Simulation summary

At the B2GP-PLYP-D3(BJ)//ωB97X-D3(BJ) level, gaseous GeCl3(NiPr2) (name: trichloro(diisopropylamino)germane) (remark: not checked against measurements; the ion is at best metastable) shows an adiabatic ionization energy of 8.09 eV.